Simulation summary

Crystal; Symmetry; Case; Theory; Remark; Result
MgSn2Br6; P-31m, #162; (10-10) surface plane, 18.2 Å thick layer; LDA; -; "nearest-neighbor distance averaged over all atoms 2.695 Å; slab thickness between the outermost nuclei 16.02 Å; minimum distance between any two atoms 2.539 Å"
ordered Ga0.4Al0.6Sb; R3m, #160; (11-20) surface plane, 4.4 Å thick layer; PBE; -; "nearest-neighbor distance averaged over all atoms 2.645 Å; slab thickness between the outermost nuclei 2.801 Å; minimum distance between any two atoms 2.642 Å"
CdHgZnTe3; Cm, #8; (010) surface plane, 4.6 Å thick layer; PBE; -; "nearest-neighbor distance averaged over all atoms 2.677 Å; slab thickness between the outermost nuclei 2.795 Å; minimum distance between any two atoms 2.596 Å"
lithium tetrachlorogallate (LiGaCl4); C2/m, #12; 2D form, 1L; PBE+D3(BJ); -; "nearest-neighbor distance averaged over all atoms 2.390 Å; separation of the outermost nuclei along the surface normal 2.803 Å; a-axis length 3.542 Å; lattice constant b 6.132 Å"
Mn2V2O7; C2/m; (110) surface, 15.0 Å film; PBEsol; -; "nearest-neighbor distance averaged over all atoms 1.785 Å; slab thickness between the outermost nuclei 14.23 Å; minimum distance between any two atoms 1.713 Å"
Si3C2Ge; I-4m2; (100) surface, 4.9 Å film; PBE; -; "nearest-neighbor distance averaged over all atoms 1.961 Å; slab thickness between the outermost nuclei 4.672 Å; minimum distance between any two atoms 1.833 Å"
ordered In0.25Ga0.25Al0.5N; P3m1, #156; (11-20) surface plane, 4.8 Å thick layer; PBEsol; -; "nearest-neighbor distance averaged over all atoms 1.879 Å; slab thickness between the outermost nuclei 3.662 Å; minimum distance between any two atoms 1.789 Å"
FeCo; -; (110) surface slab, thickness ≈ 8 Å, Al substituted for the outermost Co; PBEsol; -; "nearest-neighbor distance averaged over all atoms 2.411 Å; separation of the outermost nuclei along the surface normal 6.575 Å; distance from a substituted site to the nearest host atom in the film 2.465 Å"
Ni2HgSi; P4/mmm, #123; (110) surface plane, 16.1 Å thick layer; PBE; -; "nearest-neighbor distance averaged over all atoms 2.456 Å; slab thickness between the outermost nuclei 14.96 Å; minimum distance between any two atoms 2.298 Å"
dicobalt carbide (Co2C); Pnnm, #58; (001) surface plane, 7.1 Å thick layer; LDA; -; "nearest-neighbor distance averaged over all atoms 1.832 Å; slab thickness between the outermost nuclei 5.676 Å; minimum distance between any two atoms 1.788 Å"
niobium arsenide (NbAs); I41md, #109; (100) surface plane, 5.2 Å thick layer; PBEsol; -; "nearest-neighbor distance averaged over all atoms 2.544 Å; slab thickness between the outermost nuclei 3.578 Å; minimum distance between any two atoms 2.447 Å"
MoRu; P-6m2; (11-20) surface, 9.7 Å film; PBE; -; "nearest-neighbor distance averaged over all atoms 2.607 Å; slab thickness between the outermost nuclei 8.035 Å; minimum distance between any two atoms 2.556 Å"
InGaNAs; R3m; (11-20) surface, 7.4 Å film; PBE; -; "nearest-neighbor distance averaged over all atoms 2.175 Å; slab thickness between the outermost nuclei 6.958 Å; minimum distance between any two atoms 1.937 Å"
Ti2ZrCN2; I4mm; (110) surface, 8.7 Å film; r2SCAN; -; "nearest-neighbor distance averaged over all atoms 2.079 Å; slab thickness between the outermost nuclei 6.701 Å; minimum distance between any two atoms 1.973 Å"
Li2AgCd; F-43m, #216; (110) surface plane, 6.9 Å thick layer; PBEsol; -; "nearest-neighbor distance averaged over all atoms 2.696 Å; slab thickness between the outermost nuclei 4.584 Å; minimum distance between any two atoms 2.645 Å"
PbZnPF; P4/nmm; (100) surface, 7.9 Å film; PBEsol; -; "nearest-neighbor distance averaged over all atoms 2.341 Å; slab thickness between the outermost nuclei 6.066 Å; minimum distance between any two atoms 2.273 Å"
vanadium disilicide (VSi2); -; (0001) surface slab, thickness ≈ 8 Å, Ta substituted for the outermost V; PBEsol; -; "nearest-neighbor distance averaged over all atoms 2.498 Å; separation of the outermost nuclei along the surface normal 6.511 Å; distance from a substituted site to the nearest host atom in the film 2.526 Å"
ordered Mg0.5Cd0.5Te; R3m, #160; (11-20) surface plane, 9.2 Å thick layer; r2SCAN; -; "nearest-neighbor distance averaged over all atoms 2.761 Å; slab thickness between the outermost nuclei 7.450 Å; minimum distance between any two atoms 2.736 Å"
CdPb3O4; P4mm, #99; 2D form, 2 ML; PBE+D3(BJ); -; "nearest-neighbor distance averaged over all atoms 2.308 Å; separation of the outermost nuclei along the surface normal 15.37 Å; average interlayer distance d 8.938 Å"
Bi2Se3; Pnma; (010) surface, 8.2 Å film; PBEsol; -; "nearest-neighbor distance averaged over all atoms 2.709 Å; slab thickness between the outermost nuclei 7.100 Å; minimum distance between any two atoms 2.681 Å"
Mg3STe2; P3m1, #156; (11-20) surface plane, 8.7 Å thick layer; PBEsol; -; "nearest-neighbor distance averaged over all atoms 2.570 Å; slab thickness between the outermost nuclei 7.348 Å; minimum distance between any two atoms 2.366 Å"
silver selenide (Ag2Se); Cmcm, #63; (100) surface plane, 6.9 Å thick layer; PBEsol; -; "nearest-neighbor distance averaged over all atoms 2.538 Å; slab thickness between the outermost nuclei 5.181 Å; minimum distance between any two atoms 2.500 Å"
HfGa; P-6m2, #187; (11-20) surface plane, 10.9 Å thick layer; PBE; -; "nearest-neighbor distance averaged over all atoms 2.863 Å; slab thickness between the outermost nuclei 9.132 Å; minimum distance between any two atoms 2.793 Å"
PbSnSe2Te; R3m, #160; 2D form, 1L; rVV10; -; "nearest-neighbor distance averaged over all atoms 2.901 Å; separation of the outermost nuclei along the surface normal 7.301 Å; a-axis length 4.167 Å"
ordered InP0.5Sb0.5; -; (11-20) surface slab, slab thickness ca. 9 Å, Miller indices {110} in the underlying cubic lattice, Bi substitution at the outermost Sb positions; PBEsol; -; "nearest-neighbor distance averaged over all atoms 2.608 Å; separation of the outermost nuclei along the surface normal 7.914 Å; distance from a substituted site to the nearest host atom in the film 2.859 Å"
ordered In0.5Al0.5P0.5Sb0.5; R3m, #160; (11-20) surface plane, 6.3 Å thick layer; PBEsol; -; "nearest-neighbor distance averaged over all atoms 2.501 Å; slab thickness between the outermost nuclei 5.184 Å; minimum distance between any two atoms 2.360 Å"
FeSb2; Pnnm; (001) surface, 7.8 Å film; PBEsol; doubtful; "nearest-neighbor distance averaged over all atoms 2.463 Å; slab thickness between the outermost nuclei 6.176 Å; minimum distance between any two atoms 2.431 Å"
CoNiSi; F-43m, #216; (110) surface plane, 9.5 Å thick layer; PBE; -; "nearest-neighbor distance averaged over all atoms 2.296 Å; slab thickness between the outermost nuclei 7.710 Å; minimum distance between any two atoms 2.266 Å"
PtNi4; C2/m, #12; (100) surface plane, 3.6 Å thick layer; PBEsol; -; "nearest-neighbor distance averaged over all atoms 2.395 Å; slab thickness between the outermost nuclei 2.528 Å; minimum distance between any two atoms 2.364 Å"
ordered Ba0.5Sr0.5O; -; (11-20) surface slab, slab thickness ca. 8 Å, Miller indices {110} in the underlying cubic lattice, Pb substitution at the outermost Ba positions; PBE; -; "nearest-neighbor distance averaged over all atoms 2.326 Å; separation of the outermost nuclei along the surface normal 5.643 Å; distance from a substituted site to the nearest host atom in the film 2.262 Å"
MoSiC2; P63mc; (10-10) surface, 8.0 Å film; PBEsol; -; "nearest-neighbor distance averaged over all atoms 1.886 Å; slab thickness between the outermost nuclei 6.939 Å; minimum distance between any two atoms 1.807 Å"
NiAl2; Immm, #71; (001) surface plane, 8.0 Å thick layer; PBE; -; "nearest-neighbor distance averaged over all atoms 2.570 Å; slab thickness between the outermost nuclei 6.725 Å; minimum distance between any two atoms 2.555 Å"